With r2SCAN with half a core hole, we obtain for an O atom (neighbours Ga at 1.83 Å (which has 4 O), Zn at 1.86 Å (3 O), Ga at 1.92 Å (3 O); 2.27 Å from the defect) at an O vacancy (charge 0; the missing O was bonded to 1 In, 1 Ga and 1 Zn; nearest metals Ga at 1.5 Å, In at 1.9 Å, Zn at 2.2 Å, Ga at 3.3 Å and Ga at 3.4 Å) in low-density non-crystalline InGaZnO₄ (mass density 4.75 g/cm³) (broadening of 1 eV, energy axis shifted so the ZnO peak matches experiment) (remark: not checked against measurements; a learned potential made the glass) a maximum cross-section σ_max of the 1st of 2 O K-edge absorption peaks of 1.04 Mb and an O K-edge absorption cross section at the 2nd of 2 peaks of 1.16 Mb.